First-principles data

HSEsol run on Xe (#194), under an applied pressure of 1.5 GPa finished: computed band gap = 7.3 eV; vs measured: Xe (solid) at ambient pressure: band gap = 9.3 eV (at normal density)